Simulation summary

According to B3LYP-D4/C-PCM with no outer waters, [Cu(C3H6NO2)(H2O)]⁰(aq) (distorted T-shaped, singlet, ligand bound by 1 amine N and 1 carboxyl O; ligand, in any protonation state: L-alaninate) has a bond length from Cu to the ligand's amine N of 1.967 Å, a bond length from Cu to the ligand's carboxyl O of 2.272 Å and a bond length from Cu to water of 1.960 Å.

According to B3LYP-D4/C-PCM with no outer waters, aqueous [Cu(C2H7NO)(OH)(H2O)2]⁺ (square pyramidal, doublet, ligand bound by 1 alcohol OH and 1 amine N, protonated at coordinated alcohol O; ligand, in any protonation state: ethanolamine) has a bond length from Cu to the ligand's amine N of 2.016 Å, a bond length from Cu to the ligand's alcohol OH of 2.093 Å, a bond length from Cu to hydroxide of 1.884 Å, a shortest bond length from Cu to water of 2.092 Å and a longest bond length from Cu to water of 2.329 Å.